DFT results

Compound  Symmetry  Theory  Calculated VBM–CBM gap [eV]
rhombohedral Sr4SnSe2S3  #166  DD-r2SCANH with spin-orbit coupling  2.70
trigonal K2PbS2  #157  HSEsol  2.00
monoclinic KTl3(SeO3)2  #12  DFT-HSE06  3.68
trigonal CsReSiN4  #164  DFT-HSE06  2.43
triclinic CaU2O2Cl10  #2  DFT-HSE06  3.18
trigonal VSbI2  #164  DFT-HSE06  1.77
triclinic AgBi8Sc7(BO3)16  #2  DFT-r2SCAN  0.94
monoclinic Bi2In3O4F7  #13  DFT-HSE06  3.74
tetragonal NaCu2SbS4  #82  HSE06+D3  1.40
orthorhombic Ti4AgGa7Al4  #47  DFT-r2SCAN  0.00
(SF6)(F2)  P-1  DD-r2SCANH  12.97
monoclinic Li6CdGe3Te2Se4S4  #7  DFT-HSE06  2.85